DFT results

amorphous InGaZnO₄ generated with a cooling rate of 3 K/ps, O atom (bonded to 1 In, 1 Ga and 1 Zn; 2.80 Å from the defect) at an O vacancy holding two H (charge 0; as two H on metals; the missing O was bonded to 1 In, 1 Ga and 2 Zn; nearest metals Ga at 1.9 Å, Zn at 2.2 Å, In at 2.4 Å, Zn at 2.5 Å and Ga at 3.5 Å) | HSE06 on r2SCAN geometries (remark: such values missed their lab check; a learned potential made the glass) | ¹⁷O QCC (C_Q) 5.23 MHz